transition-state theory on rev-vdW-DF2//r2SCAN+rVV10 (no better than guessing on published processes) gives the initial uptake of bis(ethylcyclopentadienyl)ruthenium after the inhibitor acetic acid (100 Pa; a full layer wherever it stays) on bare Mo(110) versus methylated amorphous SiO2 (a model of SiOCH), with 2.8 Si-CH3 and 1.4 OH per nm² (precursor at 10 Pa) (remark: this method missed its lab check on sticking probabilities; first steps on ideal surfaces, not a film's selectivity; one patch of a glass that a learned potential made; the slab may have a lower form; this approach missed its lab check on selectivity) a log10 of the Mo(110)/SiOCH uptake rate ratio at 150 °C of 15.4.